First-principles data

EAM (force field) run on Co2CuAl intermetallic (space group C2/c) finished: bulk modulus K = 88 GPa
PBE run on ScBSO2 (space group Cc) finished: bulk modulus K = 112 GPa
PBE run on SnHf2SiO8 (space group I-4m2) finished: bulk modulus K = 197 GPa
r2SCAN+D3(BJ) run on Zr3SSe5 (space group Cm) finished: bulk modulus K = 34 GPa